[r2SCAN] YCo2Si (Cmcm, orthorhombic): K0 = 133 GPa
[r2SCAN] Nb2CuAs (P2_1/m, monoclinic): N_4d(EF) of Nb in states/(eV·Nb atom) = 0.53, N_3d(EF) of Cu in states/(eV·Cu atom) = 0.079, N_4s(EF) of As in states/(eV·As atom) = 0.006, N_4p(EF) of As in states/(eV·As atom) = 0.030
[r2SCAN] AgAl2O2(PO4) (C2/c, monoclinic): ΔE_hull = 78 meV per atom, E_coh = 5.56 eV per atom, mass density = 4.02 g/cm³
[r2SCAN+rVV10] Ag2ICl2 (Immm, orthorhombic): imaginary part of the interband dielectric function at 0.5 eV = 1.0, imaginary part of the interband dielectric function at 0.75 eV = 2.1, imaginary part of the interband dielectric function at 1 eV = 5.4, imaginary part of the interband dielectric function at 1.25 eV = 8.4, imaginary part of the interband dielectric function at 1.5 eV = 11, imaginary part of the interband dielectric function at 2 eV = 1.1
[r2SCAN+rVV10] CH4FMgNa3O7P2 (P2_1/m, monoclinic): occupation n_2p per O atom = 5.1, DOS-weighted average of E − E_VBM over occupied O 2p states = -2.27 eV, occupation n_2p per F atom = 5.8, DOS-weighted average of E − E_VBM over occupied F 2p states = -2.76 eV
[r2SCAN+U] BaVOF4 (Fdd2, orthorhombic): band-gap shift per unit pressure = -8.7 meV/GPa, theoretical dE_g/d ln V = 0.46 eV, theoretical rate of change of the minimum vertical gap with the natural logarithm of volume = 0.37 eV, logarithmic volume derivative of the magnetic moment = 0.10, inverse volume compressibility = 52.9 GPa
[r2SCAN] HfMnSi (Pnma, orthorhombic): N_5d(EF) of Hf in states/(eV·Hf atom) = 0.30, N_3d(EF) of Mn in states/(eV·Mn atom) = 0.32, N_3p(EF) of Si in states/(eV·Si atom) = 0.055
[r2SCAN+rVV10] Rb3Ce2PuS6 (C2/m): magnetization = 0.23 T
[r2SCAN] Sr2PdAlO6 (I4/m, tetragonal): magnetization = 0.10 T, spin polarisation P(EF) = -91 %
[r2SCAN+rVV10] Cs5GaBr6 (C2/m): volume = 43.8 Å^3/atom
[r2SCAN] Ta2Nb3O12 (Pbcn, orthorhombic): DOS at the Fermi level = 0.32 per eV per atom
[r2SCAN] UOs4P12 (Im-3, cubic): average Bader charge of U = 1.85 e, average Bader charge of Os = 0.03 e, average Bader charge of P = -0.16 e
[r2SCAN] K3InC12O12F18 (P-3): occupation n_2p per C atom = 1.5, DOS-weighted average of E − E_VBM over occupied C 2p states = -6.58 eV, occupation n_2p per O atom = 4.7, DOS-weighted average of E − E_VBM over occupied O 2p states = -2.55 eV, occupation n_2p per F atom = 5.1, DOS-weighted average of E − E_VBM over occupied F 2p states = -5.18 eV
[r2SCAN] TaRhZn (P63/mmc): average volume of tantalum atoms by Bader partitioning = 14.3 Å³, average volume of rhodium atoms by Bader partitioning = 18.1 Å³, average volume of zinc atoms by Bader partitioning = 12.1 Å³
[r2SCAN] Ba2AgZn4Ge3 (P-4m2, tetragonal): average volume of barium atoms by Bader partitioning = 25.7 Å³, average volume of silver atoms by Bader partitioning = 22.5 Å³, average volume of zinc atoms by Bader partitioning = 17.1 Å³, average volume of germanium atoms by Bader partitioning = 25.2 Å³
[r2SCAN shifted to the HSE06 gap] RbRu(SO4)2 (C2/m, monoclinic): refractive index at 589 nm in a direction 18° from the a axis = 1.71, refractive index at 13° from [001] at a wavelength of 589 nm = 1.76, index of refraction for b-polarized light (589 nm) = 1.87
[r2SCAN] Ru3AlSi2 (P4/mmm): optical absorption per unit volume of a small spherical particle in water between 400 and 700 nm = 9.8 μm²/μm³, optical absorption per unit volume of a small spherical particle in water between 700 and 1350 nm = 15 μm²/μm³
[HSE06] CsBa2Cr2F11 (I4/mmm): theoretical smallest direct gap = 5.93 eV
[r2SCAN+rVV10] Ba2MgTe3 (Pnma): c-axis hole effective mass = 0.66 m_0, hole eff. mass (a direction) = 0.90 m_0, hole effective mass along the b axis = 2.2 m_0
[r2SCAN] Ta2Cr3Al (R-3m, rhombohedral): G-modulus = 104 GPa, E = 270 GPa, negative ratio of transverse to axial strain = 0.30, mass density = 10.8 g/cm³, inverse volume compressibility = 229 GPa, universal anisotropy index A^U = 0.26
[r2SCAN] Rh2TaSi (I4/mmm): volume = 14.3 Å^3/atom
[r2SCAN+rVV10] C16H12Cl2CoN8 (P-1, triclinic): mean combined spin moment of each Co atom and the polarization it induces = 3 μB
[r2SCAN+SOC] BN (boron nitride) (P6_3/mmc, hexagonal): spin splitting of the valence band = 0.00 meV, valence-band spin-splitting coefficient α = 0.00 eV Å, spin-splitting energy ΔE (CB) = 0.00 meV, CB spin-splitting coefficient α = 0.00 eV Å
[r2SCAN] LaPd2SnSb (P4/nmm, tetragonal): total DOS at the Fermi energy calculated with SOC = 0.59 per eV per atom
[r2SCAN+rVV10] K2GeBr2Cl2 (I4/mmm): average volume of potassium atoms by Bader partitioning = 23.1 Å³, average volume of germanium atoms by Bader partitioning = 15.3 Å³, average volume of bromine atoms by Bader partitioning = 46.5 Å³, average volume of chlorine atoms by Bader partitioning = 29.6 Å³
[r2SCAN] MgNiPd4Ga2 (P4/mmm, tetragonal): ρ × λ (worst axis) = 25.8 ×10⁻¹⁶ Ω m²
[r2SCAN+U] CaFeSnF6 (P4_2nm, tetragonal): effective mass of holes in the a–b plane = 33 m_0, c-axis hole effective mass = 8.3 m_0
[r2SCAN+rVV10] C18H14F4I2N2S2 (P-1, triclinic): occupation n_2p per C atom = 2.7, DOS-weighted average of E − E_VBM over occupied C 2p states = -4.71 eV, occupation n_1s per H atom = 0.7, DOS-weighted average of E − E_VBM over occupied H 1s states = -5.12 eV, occupation n_2p per N atom = 3.6, DOS-weighted average of E − E_VBM over occupied N 2p states = -3.69 eV
[r2SCAN] Y2AlGe3 (Pnma, orthorhombic): average volume of yttrium atoms by Bader partitioning = 16.2 Å³, average volume of aluminum atoms by Bader partitioning = 10.0 Å³, average volume of germanium atoms by Bader partitioning = 28.1 Å³
[r2SCAN+rVV10] C12H8FeN2 (P2_1/m, monoclinic): occupation n_2p per C atom = 2.8, DOS-weighted average of E − E_VBM over occupied C 2p states = -5.25 eV
[r2SCAN] TiMnIrSi (F-43m, cubic): K0 = 258 GPa
[r2SCAN] VPd6Au2 (P-62m, hexagonal): formation energy per atom = -0.18 eV per atom